a Si dangling bond (backed by three N) near the interface of Si3N4 on the polar faces of GaN, 5.1 Å into the amorphous Si3N4 from interface 2, the N face, (000-1), of GaN against Si3N4, total charge 0, reaction: among the atoms of Si-H + NH3, a step that breaks Si-H, Si-H and N-H and forms Si-H, Si-H and H-N / HSE06 (remark: one path at one site in one model; a more direct path may be much lower; not checked against measurements) / energy of the transition state relative to the neutral passivated site alone and NH3 in the gas: 2.58 eV
C_3≡Si• defect near the interface of SiO<sub>2</sub> on the polar faces of 4H-SiC, 0.8 Å into the 4H-SiC from interface 1, the Si face, (0001), of 4H-SiC against SiO2, total charge 0, reaction: Si-H + NH3 → Si-NH2 + H2 / HSE06 (remark: one path at one site in one model; the bonds that change differ from those named; more than one step, with one saddle converged; not checked against measurements) / energy of the transition state relative to the neutral passivated site alone and NH3 in the gas: 2.32 eV